Calculated properties

According to SOGGA11, FeV₂ (space group P3̄m1) has a softest optical mode frequency at q = 0 (negative if unstable) of 226.2 1/cm.
At the PBEsol level, Sc2FeGe4Sn2 (space group I4/mmm) shows a softest optical mode frequency at q = 0 (negative if unstable) of 30.70 1/cm.
At the PBEsol level, RbTl3I4 (space group Cmmm) shows a softest optical mode frequency at q = 0 (negative if unstable) of 15.22 1/cm.
According to PET-OMat-S (machine-learned potential), Al₂NbTi₃ (space group P4/mmm) has a softest optical mode frequency at q = 0 (negative if unstable) of 140.2 1/cm.